First-principles data

orthorhombic ZnIrFe [Cmcm] was studied in DFT-r2SCAN, where its max. atomic-sphere spin moment m_s equals 3.10 Bohr magnetons.
Within DFT-r2SCAN, trigonal Mn8Mo3Nb [P3m1] is found to have a max. atomic-sphere spin moment m_s of 2.94 Bohr magnetons.
tetragonal FeCa2SbO6 [I4/m] was studied in r2SCAN+U, where its max. atomic-sphere spin moment m_s equals 4.00 Bohr magnetons.
Within r2SCAN+U+rVV10, monoclinic TiCu2F8 [C2/m] is found to have a max. atomic-sphere spin moment m_s of 0.79 Bohr magnetons.